Computed values

| compound | method | first reactant's reacting W–Br bond length [angstrom] | BO_Mayer(W–Br) of the reacting bond in reactant 1 | W partial charge in the first reactant (Hirshfeld scheme) [e] |
|---|---|---|---|---|
| gas-phase insertion reaction of SiF2 with WBr5 giving W(SiBrF2)Br4 | ωB97X-D3(BJ) | 2.39 | 1.20 | 0.39 |